Computed values

Compound; Space group; Case; Method; Remark; Result
Bi1 O4 Rb2 Sb1; C2; uniaxial strain ∥ [100]: -3%; r²SCAN; -; "longest distance from Bi to its first shell of neighbours 2.309 Å; mean transverse strain 1.246 %"
Bi1 In2 Sb1 Se4; P2/m; +1.6% biaxial strain parallel to (001); r²SCAN; -; "longest distance from Bi to its first shell of neighbours 2.995 Å; strain normal to the (001) plane -1.960 %"
indium bismuth oxide (InBiO₄); P2/c; +3% biaxial strain parallel to (001); r²SCAN; -; "longest distance from Bi to its first shell of neighbours 2.221 Å; strain normal to the (001) plane -2.614 %"
La₃FeBi intermetallic; R3m; +2% biaxial strain parallel to (0001); r²SCAN; doubtful; longest distance from Bi to its first shell of neighbours 3.789 Å
BiSb3STe5; Pm; +2.4% uniaxial strain along [001]; r²SCAN+D3(BJ); -; "longest distance from Bi to its first shell of neighbours 3.148 Å; mean transverse strain -0.422 %"
B5P2AsBi2; C2; at 10 GPa; r²SCAN; -; "longest distance from Bi to its first shell of neighbours 2.299 Å; change in volume -6.761 %"
Bi1 Sb1 Se1 Te2; P2/m; uniaxial strain ∥ [010]: -0.75%; r²SCAN+D3(BJ); -; "longest distance from Bi to its first shell of neighbours 3.054 Å; mean transverse strain 0.241 %"
As1 Ba4 Bi1 O8; Cmmm; uniaxial strain ∥ [100]: +0.75%; HSE; -; "longest distance from Bi to its first shell of neighbours 2.312 Å; mean transverse strain -0.218 %"
As1 Bi1 La3 Sb1; C2/c; under 2 GPa; r²SCAN; -; "longest distance from Bi to its first shell of neighbours 3.314 Å; change in volume -3.242 %"
As2 Bi1 Cd2 Sb1 Sn2; C2; uniaxial strain ∥ [100]: +2.4%; r²SCAN; -; "longest distance from Bi to its first shell of neighbours 2.901 Å; mean transverse strain -0.779 %"